At the optB88-vdW//r2SCAN+rVV10 level, the reaction [CHO2]* + HfCl4 → Cl* + [CHO2]HfCl3* at a full inhibitor layer of HCOOH (bound by HCOOH + OH* → CHO2* + H2O; 6.7 per nm²), less one molecule per cell, on a-HfO2 with an OH site density of 6.7 sites/nm² (1.19 nm² surface unit cell) (remark: not checked against measurements; from a constrained structure, not a true saddle; one patch of a glass that a learned potential made) shows a transition-state energy (relative to the separated reactants) of -0.97 eV and an activation barrier (from the adsorbed state) of 0.31 eV.
At the PBE0-D3(BJ) on r2SCAN+rVV10 geometries level, the reaction Si-C + H2O → Si-OH + H-C of one molecule with one Si-C bond in hydrogenated amorphous silicon carbonitride (SiCN:H) with 39% H (modelled as Si36N22C28H54) (at one 1.9 Å bond picked as typical, with the attacked Si bonded to 1 N and 3 C, and the leaving C to 1 H and 3 Si at angles of 104°, 110° and 121° to the bond) (remark: barely checked against measurements; the glass is a bond-switching model; probably about 0.2 eV too low, to judge by coupled cluster on molecules) shows a transition-state energy (relative to the free gas and the empty glass) of 2.22 eV and an activation barrier (from the molecule's lowest state beside the bond) of 2.16 eV.
According to r2SCAN+rVV10, the reaction [C4H10O3P]H* + Hf(MeCp)2Me(OMe) → [C4H10O3P]Hf(MeCp)2(OMe)* + CH4 (Hf(MeCp)2Me(OMe) = methoxo(methyl)bis(methylcyclopentadienyl)hafnium) at a full inhibitor layer of butylphosphonic acid (bound by BuPO3H2 → PC4H10O3* + ½ H2; 5.7 per nm²) on bare Ru(0001) (1.57 nm² cell) (remark: not checked against measurements; from a constrained structure, not a true saddle; its electronic state is in doubt; the reference layer relaxed to a lower form) has a transition-state energy (relative to the separated reactants) of 6.19 eV and an activation barrier (from the adsorbed state) of 6.86 eV.
At the optB88-vdW//r2SCAN+rVV10 level, the reaction [C5H7O2]* + MoOF4 → F* + [C5H7O2]MoOF3 at a full inhibitor layer of acetylacetone (enol) (bound by Hacac + NH2* → C5H7O2* + NH3; 3.4 per nm²) on a-Si3N4 slab terminated by NH2 (4.3 nm⁻²) and NH (4.3 nm⁻²) (1.16 nm² surface unit cell) (remark: not checked against measurements; its edge-sharing tetrahedra may be unusually reactive; one patch of a glass that a learned potential made; the slab has a lower form) shows a transition-state energy (relative to the separated reactants) of 1.87 eV, an activation barrier (from the adsorbed state) of 3.15 eV, a reaction energy (from the separated reactants to the adsorbed products) of -0.72 eV and a reaction energy (from the separated reactants to the separated products) of -0.56 eV.
According to rev-vdW-DF2//r2SCAN+rVV10, the reaction MoCl5 → MoCl4* + Cl* at a full inhibitor layer of bis(dimethylamino)dimethylsilane (bound by SiMe2(NMe2)2 + 2 H* → SiC4H13N* + C2H7N; 2.0 per nm²), less one molecule per cell, on amorphous WO3 with an OH density of 4.1 nm⁻², as a model of native W oxide (1.46 nm² surface unit cell) (remark: not checked against measurements; an unconfirmed saddle; one patch of a glass that a learned potential made) has a transition-state energy (relative to the separated reactants) of -0.68 eV, an activation barrier (from the adsorbed state) of 0.92 eV and a shift of the transition-state energy by the inhibitor (inhibited less uninhibited surface, each at its best site) of -0.13 eV.
According to rev-vdW-DF2//r2SCAN+rVV10, the reaction [C5H4N]* + MoO2Cl2 → Cl* + [C5H4N]MoO2Cl* at a full inhibitor layer of pyridine (bound by pyridine → C5H4N* + H*; 3.8 per nm²) on clean (001) surface of C54-TiSi2 (1.57 nm² surface unit cell) (remark: not checked against measurements; from a constrained structure, not a true saddle; the slab has a lower form) has a transition-state energy (relative to the separated reactants) of 0.00 eV.
At the HSE06-D3(BJ)//r2SCAN+rVV10 level, the reaction O-[C4H12NSi]* + Ru(EtCp)(NC4H4) → O-Ru(NC4H4)* + [C4H12NSi]EtCp (Ru(EtCp)(NC4H4) = (ethylcyclopentadienyl)(pyrrolyl)ruthenium) at a full inhibitor layer of bis(dimethylamino)dimethylsilane (bound by SiMe2(NMe2)2 + H* → SiC4H12N* + C2H7N; 2.1 per nm²) on a-SiO2 with an OH site density of 4.1 sites/nm² (1.45 nm² surface unit cell) (remark: not checked against measurements; a higher saddle may lie on the way; from a constrained structure, not a true saddle; one patch of a glass that a learned potential made; the slab has a lower form) shows a transition-state energy (relative to the separated reactants) of 3.21 eV and an activation barrier (from the adsorbed state) of 3.93 eV.
According to r2SCAN+rVV10, the reaction Ru(tmm)(CO)3 → Ru(tmm)(CO)2* + CO* (Ru(tmm)(CO)3 = tricarbonyl(trimethylenemethane)ruthenium) at a full inhibitor layer of butylamine (bound by BuNH2 → C4H10N* + ½ H2; 5.6 per nm²) on clean TiN(100) (1.78 nm² surface unit cell) (remark: not checked against measurements; from a constrained structure, not a true saddle) has a transition-state energy (relative to the separated reactants) of 3.57 eV and a shift of the transition-state energy by the inhibitor (inhibited less uninhibited surface, each at its best site) of 4.34 eV.
According to rev-vdW-DF2//r2SCAN+rVV10, the reaction [C5H14NSi]* + MoO2Cl2 → Cl* + [C5H14NSi]MoO2Cl* at a full inhibitor layer of (dimethylamino)trimethylsilane (bound by SiMe3(NMe2) → SiC5H14N* + ½ H2; 1.8 per nm²) on bare Pt(111) (1.67 nm² cell) (remark: not checked against measurements; the top may be a constrained point on the way into the layer) has a transition-state energy (relative to the separated reactants) of -0.05 eV.
According to PBE0-D3(BJ) on r2SCAN+rVV10 geometries, the reaction Ge-O + H2 → Ge-H + H-O of one molecule with one Ge-O bond in glassy GeO2 (one typical bond, r = 1.76 Å, θ(Ge–O–Ge) = 126°, nearest neighbors of attacked Ge: 4 O, of leaving O: 2 Ge) (remark: barely checked against measurements; a learned potential made the glass; probably about 0.2 eV too low, to judge by coupled cluster on molecules; reducing the cations instead may be far more favourable) has a transition-state energy (relative to the free gas and the empty glass) of 2.07 eV and an activation barrier (from the molecule's lowest state beside the bond) of 2.17 eV.
According to rev-vdW-DF2//r2SCAN+rVV10, the reaction HfCp2Me2 → Hf(C5H5)2Me* + Me* (HfCp2Me2 = bis(cyclopentadienyl)dimethylhafnium) at a full inhibitor layer of bis(dimethylamino)dimethylsilane (bound by SiMe2(NMe2)2 → SiC4H12N* + C2H6N*; 1.3 per nm²) on clean W(110) surface (1.48 nm² surface unit cell) (remark: not checked against measurements; an unconfirmed saddle; the inhibitors move aside, over an unknown barrier) has a transition-state energy (relative to the separated reactants) of 1.65 eV, an activation barrier (from the adsorbed state) of 2.29 eV and a shift of the transition-state energy by the inhibitor (inhibited less uninhibited surface, each at its best site) of 3.53 eV.
At the r2SCAN+rVV10 level, the reaction Ti-O + H2O → Ti-OH + H-O of one molecule with one Ti-O bond in glassy SrTiO3 (single site chosen for a low-energy product: bond length 1.96 Å, Ti under attack bound to 5 O, departing O bound to 2 Ti and 1 Sr with angles of 103° and 121° to that bond) (remark: barely checked against measurements; a learned potential made the glass; other bonds change too; probably about 0.2 eV too low, to judge by coupled cluster on molecules; the search is unsure in glasses with a metal; the attacked bond doesn't fully break) shows a transition-state energy (relative to the free gas and the empty glass) of 0.42 eV and an activation barrier (from the molecule's lowest state beside the bond) of 0.46 eV.
At the r2SCAN on r2SCAN+rVV10 geometries level, the reaction Si-CH3 + HF → Si-F + CH4 of one molecule with one Si-CH3 bond in a-SiC:H with 42 at.% H (modeled as Si40C44H60) (minimum over the sampled bonds of this type) (remark: barely checked against measurements; the glass is a bond-switching model; probably about 0.2 eV too low, to judge by coupled cluster on molecules) shows a transition-state energy (relative to the free gas and the empty glass) of 1.26 eV.
According to optB88-vdW//r2SCAN+rVV10, the reaction Hf(NMe2)4 → Hf(NMe2)3* + NMe2* (Hf(NMe2)4 = tetrakis(dimethylamido)hafnium) at a full inhibitor layer of bis(dimethylamino)dimethylsilane (bound by SiMe2(NMe2)2 → SiC6H17N2* + ½ H2; 0.7 per nm²) on clean Co(0001) surface (1.47 nm² surface unit cell) (remark: not checked against measurements; an unconfirmed saddle; the inhibitors move aside, over an unknown barrier) has a transition-state energy (relative to the separated reactants) of -1.44 eV and an activation barrier (from the adsorbed state) of 0.47 eV.
At the rev-vdW-DF2//r2SCAN+rVV10 level, the reaction MoOF4 → MoOF3* + F* at a full inhibitor layer of aniline (bound by aniline → C6H6N* + ½ H2; 2.6 per nm²), less one molecule per cell, on clean Mo(110) surface (1.54 nm² surface unit cell) (remark: not checked against measurements; from a constrained structure, not a true saddle) shows a transition-state energy (relative to the separated reactants) of -4.43 eV.
According to r2SCAN+rVV10, the reaction Si-H + H2 → Si-H + H2 of one molecule with one Si-H bond in hydrogenated a-Si containing 10 atomic percent hydrogen (represented by H12Si108) (at one representative 1.5 Å bond, attacked Si with bond lengths Si–H 1.50 Å and Si–Si 2.33, 2.35 and 2.48 Å, leaving H bonded to 1 Si) (remark: barely checked against measurements; a learned potential made the glass; other bonds change too; some cells of the glass have a lower form; probably about 0.2 eV too low, to judge by coupled cluster on molecules) has a transition-state energy (relative to the free gas and the empty glass) of 2.38 eV.
At the HSE06-D3(BJ)//r2SCAN+rVV10 level, the reaction O-H* + MoO2Cl2 → O-MoO2Cl* + HCl (first ligand exchange) on hydroxylated anatase TiO2(001), with 4.7 terminal OH per nm² (1.28 nm² cell) (remark: r2SCAN+rVV10 missed its lab check on barriers) shows a transition-state energy (relative to the separated reactants) of -0.53 eV and a reverse barrier (from the adsorbed products) of 0.33 eV.
At the HSE06-D3(BJ)//r2SCAN+rVV10 level, the reaction aniline → NHPh* + H* (by N-H scission) on Mo native oxide, modeled as a-MoO3 with 4.1 OH/nm² (1.46 nm² surface unit cell) (remark: r2SCAN+rVV10 missed its lab check on barriers; a spin crossing wasn't calculated; its electronic state is in doubt; one patch of a glass that a learned potential made; the path was followed in a higher electronic state) shows a transition-state energy (relative to the separated reactants) of 0.32 eV.
According to rev-vdW-DF2//r2SCAN+rVV10, the reaction pyrrole → NC4H4* + H* (by N-H scission) on a-Al2O3 with an OH site density of 7.2 sites/nm² (1.11 nm² surface unit cell) (remark: r2SCAN+rVV10 missed its lab check on barriers; one patch of a glass that a learned potential made; the slab has a lower form) has a transition-state energy (relative to the separated reactants) of 0.52 eV.
According to PBE0-D3(BJ) on r2SCAN+rVV10 geometries, the reaction Si-N + NH3 → Si-NH2 + H-N of one molecule with one Si-N bond in Si52N56H16 model of Si-rich a-SiN:H with 13% hydrogen content (mean of representative bonds, n = 3) (remark: barely checked against measurements; the glass is a bond-switching model; probably about 0.2 eV too low, to judge by coupled cluster on molecules; many such bonds gave no path; at some sites the attacked bond doesn't fully break; at some sites it includes a lasting rearrangement of the glass; at some sites a higher saddle may lie on the way) has a transition-state energy (relative to the free gas and the empty glass) of 2.39 eV.
According to PBE0-D3(BJ) on r2SCAN+rVV10 geometries, the reaction P-O + NH3 → P-NH2 + H-O of one molecule with one P-O bond in BPSG dielectric containing three boron and two phosphorus atoms per 14 silicon atoms (represented by Si28B6P4O75) (one typical site, d(P–O) = 1.56 Å, ∠P–O–Si = 151°, attacked P coordination 4 O, leaving O coordination 1 P + 1 Si) (remark: barely checked against measurements; the glass is a bond-switching model; probably about 0.2 eV too low, to judge by coupled cluster on molecules; the highest of 2 saddles; the H passes by way of another atom; a higher saddle may lie on the way) has a transition-state energy (relative to the free gas and the empty glass) of 1.61 eV and an activation barrier (from the molecule's lowest state beside the bond) of 1.93 eV.
At the rev-vdW-DF2//r2SCAN+rVV10 level, the reaction [C2H3O2]* + MoCl5 → Cl* + [C2H3O2]MoCl4* at a full inhibitor layer of acetic acid (bound by AcOH → C2H3O2* + ½ H2; 6.7 per nm²), less one molecule per cell, on clean Cu(111) surface (1.48 nm² surface unit cell) (remark: not checked against measurements; from a constrained structure, not a true saddle; the top may be a constrained point on the way into the layer) shows a transition-state energy (relative to the separated reactants) of -0.50 eV.
According to PBE0-D3(BJ) on r2SCAN+rVV10 geometries, the reaction Si-O + HCl → Si-Cl + H-O of one molecule with one Si-O bond in Si27C18O45H54 model of porous organosilicate glass (SiCOH) with two methyls for every three silicon atoms (attack at Si bearing 3 O and 1 C, leaving O attached to 2 Si with a bond angle of 151°, at one 1.63 Å bond selected for a low-energy product) (remark: barely checked against measurements; the glass is a bond-switching model; probably about 0.2 eV too low, to judge by coupled cluster on molecules) has a transition-state energy (relative to the free gas and the empty glass) of 0.93 eV and an activation barrier (from the molecule's lowest state beside the bond) of 1.29 eV.
According to rev-vdW-DF2 on r2SCAN+rVV10 geometries, the reaction Si-C + H2 → Si-H + H-C of one molecule with one Si-C bond in amorphous SiOCN containing 11 atomic percent hydrogen (modeled as Si40O40N18C10H14) (one representative 1.84 Å bond forming angles of 106°, 113° and 114° at C, with 1 O, 2 N and 1 C substituents on the attacked Si and 2 H and 2 Si on the leaving C) (remark: barely checked against measurements; the glass is a bond-switching model; other bonds change too; probably about 0.2 eV too low, to judge by coupled cluster on molecules) has a transition-state energy (relative to the free gas and the empty glass) of 3.27 eV and an activation barrier (from the molecule's lowest state beside the bond) of 3.43 eV.
At the ωB97M-V//r2SCAN+rVV10 level, the reaction N-H* + Ru(PhEt)(Et-chd) → N-Ru(PhEt)(Et-chd·H)* (Ru(PhEt)(Et-chd) = (1-ethyl-1,4-cyclohexadiene)(ethylbenzene)ruthenium) on AlN(0001) fully covered by NH2 and NH3 in a 3:1 ratio, one per top Al site (1.00 nm² surface unit cell) (remark: r2SCAN+rVV10 missed its lab check on barriers; a lower path may exist; the polar slab has an unscreened field) shows a transition-state energy (relative to the separated reactants) of 2.06 eV.